Simulation summary

crystal	system	functional	remark	result
SiMe3(NHSiMe3) adsorbed on bare θ-TaN(0001), ending in Ta	coverage 1.12 per nm², intact	r2SCAN+rVV10	the surface is metastable, as it has a lower form; at best metastable, as a reacted form is lower in r2SCAN+rVV10	shortest interfacial C-Ta bond, adsorbate C to substrate Ta 2.65 Å; shortest interfacial N-Ta bond, adsorbate N to substrate Ta 2.53 Å; shortest interfacial H-Ta bond, adsorbate H to substrate Ta 2.21 Å; maximum adsorption-induced Si–N bond length change 0.059 Å; maximum adsorption-induced C–H bond length change 0.036 Å; maximum adsorption-induced Si–C bond length change -0.018 Å
adsorbed CO on bare Ta(110)	coverage 0.81 per nm², intact	rev-vdW-DF2	-	shortest interfacial C-Ta bond, adsorbate C to substrate Ta 2.03 Å